Simulation summary

Calculations on the gas-phase ion-pair formation e⁻ + 4-NCC6H4NH2 → C7H5N2⁺ (SMILES N#Cc1ccc([NH])cc1) + H⁻ + e⁻ (parent molecule: 4-aminobenzonitrile) with ωB97M-V//ωB97X-D3(BJ) (remark: not checked against measurements) yield a thermochemical threshold energy at 0 K of 11.77 eV.
Calculations on the first intermediate in the aqueous cleavage of the Si-Si bond of Si(SiH3)(OH)2-SiH3 (a cluster model of silicon) by NH2O⁻ (3 further explicit waters, etchant at 1 mol/L, associative path; at this point: adduct) with ωB97M-V/SMD//B3LYP-D4 yield a Si-Si Wiberg bond order (bond to the leaving group) of 0.89, an intrinsic atomic orbital charge on the central Si of 1.11 e and an intrinsic atomic orbital charge on the leaving Si of 0.29 e.
With transition-state theory on optB88-vdW//r²SCAN+rVV10 (no better than guessing on published processes), we obtain for the initial uptake of (1-ethyl-1,4-cyclohexadiene)(ethylbenzene)ruthenium after the inhibitor butanal (100 Pa; a full layer wherever it stays) on bare Ru(0001) versus methylated amorphous SiO2 (a model of SiOCH), with 2.8 Si-CH3 and 1.4 OH per nm² (precursor pressure of 10 Pa) (remark: r2SCAN+rVV10 missed its lab check on sticking probabilities; first steps on ideal surfaces, not a film's selectivity; one patch of a glass that a learned potential made; the limits are for a further step that takes 1 s or no time; the slab may have a lower form; this approach missed its lab check on selectivity; uptake on Ru(0001) is rough; uptake on SiOCH may be too low) a lower limit of log10 of the uptake rate on Ru(0001) over that on SiOCH (150 °C) of -9.3, a lower limit of log10 of the uptake rate on Ru(0001) over that on SiOCH (250 °C) of -7.1, a lower limit of log10 of the uptake rate on Ru(0001) over that on SiOCH (350 °C) of -5.6, a upper limit of log10 of the uptake rate on Ru(0001) over that on SiOCH (150 °C) of -7.3, a upper limit of log10 of the uptake rate on Ru(0001) over that on SiOCH (250 °C) of -2.9 and a upper limit of log10 of the uptake rate on Ru(0001) over that on SiOCH (350 °C) of -0.7.
Calculations on Li on Zn's site next to Mg on Zn's site in InGaZnO4 (P2/m) (Ga and Zn ordered in rows, charge -1) with r2SCAN yield a Bader charge of O (one atom 3.4 Å from the defect's centre) of -1.34 e and a Bader charge of Zn (mean over 2 atoms 3.6 Å from the defect's centre) of 1.32 e.